Calculated properties

When Sc₂Mn₂S₅ (R3m, rhombohedral) is calculated with r²SCAN+rVV10, the theoretical density is 3.16 g/cm3 and the cohesive energy per atom is 5.13 eV per atom.